Simulation summary

We ran r²SCAN+rVV10 on hydroxylated α-Al2O3(1-102), with 4.1 terminal OH and 4.1 bridging OH per nm², after adsorbing 3.3 HCl per nm² (1.22 nm² cell) (remark: from a provisional projection; the starting surface has a lower form) and found that its mean ICOHP of the intact back bonds to O before the modification (surface Al bonded to 1 Cl of the added atoms) is -5.07 eV and its mean ICOHP of the intact back bonds to O after the modification (surface Al bonded to 1 Cl of the added atoms) is -4.56 eV.